First-principles data

Calculations on Ga5MoHf2 (space group I4/mmm, no. 139) with optPBE-vdW yield an average DOS within approximately ±0.4 eV of the Fermi level of 0.500 states/eV per atom. Calculations on Lu incorporated on the Ta sublattice in wolframite-type scandium tantalate (12.5% Lu substitution) with DFT-HSE06 yield a theoretical largest Eg near the Fermi energy of 3.810 eV, a theoretical gap between the highest occupied and lowest unoccupied levels of 1.593 eV, a net spin magnetization integrated over the cell of 2 μB and a maximum local spin moment of 0.777 μB.